First-principles data

Compound; Space group; System; Theory; Remark; Result
Y3CuSiS7; P63; Si vacancy; r2SCAN with HSE06 band edges; further charges may be stable; "number of unpaired electrons in the +2 charge state 0.00; number of unpaired electrons in the +1 charge state 1; number of unpaired electrons in the 0 charge state 0.00; number of unpaired electrons in the -2 charge state 0.00; number of unpaired electrons in the -4 charge state 0.00"
Mg₆GeO₈; Fm3̄m; O self-interstitial; r2SCAN with HSE06 band edges; -; "number of unpaired electrons in the +2 charge state 2; number of unpaired electrons in the +1 charge state 1; number of unpaired electrons in the 0 charge state 0.00; number of unpaired electrons in the -1 charge state 1; number of unpaired electrons in the -2 charge state 0.00"